First-principles data

[PBEsol] rhombohedral Y3ScO6 (#148), (10-10) biaxial strain, ε = +1.5% (remark: doubtful): hole mass (harmonic mean over directions) = 1.562 m_e
[PBEsol] MgBeGe2P4 (I-4): hole mass (harmonic mean over directions) = 0.287 m_e, shear modulus (Hill average) = 42.60 GPa, Young's modulus (Hill average) = 108.1 GPa, elastic constant C11 = 115.4 GPa, elastic constant C12 = 57.23 GPa
[LDA] Ga4AlP3Sb2 (Imm2): hole mass (harmonic mean over directions) = 0.132 m_e
[rVV10] triclinic C2H6N10S2 (#2): hole mass (harmonic mean over directions) = 1.533 m_e, shear modulus (Hill average) = 8.30 GPa, Young's modulus (Hill average) = 22.36 GPa, Poisson's ratio (Hill average) = 0.347
[LDA] trigonal Cu2GaAlO4 (#164), (0001) biaxial strain, ε = +1.6% (remark: doubtful): hole mass (harmonic mean over directions) = 1.236 m_e
[r2SCAN+D3(BJ)] trigonal HfZrPtS6 (#156) (remark: doubtful): hole mass (harmonic mean over directions) = 0.988 m_e
[PBEsol] brannerite-type ZnV2O6 (C2/m): hole mass (harmonic mean over directions) = 1.208 m_e
[r²SCAN] monoclinic Mg4MnCd3S4Te4 (#8), +4.5% [010] uniaxial strain (remark: doubtful): hole mass (harmonic mean over directions) = 0.711 m_e
[r2SCAN+D3(BJ)] tetragonal magnesium metagermanate (#99) (remark: doubtful): hole mass (harmonic mean over directions) = 1.148 m_e
[PBEsol] rhombohedral tristrontium aluminate (#167) (remark: doubtful): hole mass (harmonic mean over directions) = 2.361 m_e
[LDA] monoclinic ScSb3Se4Te2 (#8), -2% [010] uniaxial strain (remark: doubtful): hole mass (harmonic mean over directions) = 0.590 m_e
[r²SCAN] trigonal CaBi2O6 (#162), (10-10) biaxial strain, ε = -1% (remark: doubtful): hole mass (harmonic mean over directions) = 3.527 m_e
[MS-B86bl] MgSc2Se4 (P-42m) (remark: doubtful): hole mass (harmonic mean over directions) = 2.355 m_e
[rev-vdW-DF2] tetragonal plumbous oxide (#129) (remark: doubtful): hole mass (harmonic mean over directions) = 2.735 m_e
[r2SCAN+D3(BJ)] CF4 (C2/c) (remark: doubtful): hole mass (harmonic mean over directions) = 8.466 m_e
[vdW-DF-cx] monoclinic tin oxalate (#15), (001) biaxial strain, ε = -1.5% (remark: doubtful): hole mass (harmonic mean over directions) = 1.343 m_e